{"compound": "Mo(CO)5 adsorbed on Mo/Si-terminated tetragonal MoSi2(110)", "method": "rev-vdW-DF2", "remark": "a pose with a barely broken bond is lower; some starts fell apart, so it may be short-lived", "longest C-O bond length within the adsorbate [Å]": 1.30}